Calculated properties

Compound, Symmetry, System, Method, Work function [eV]
WMo, Fd-3m, "(111) surface, 3.6 Å film", HSE06, 4.2
intermetallic NbRu3, -, "(0001) thin film, ~9 Å thick", HSE06, 4.4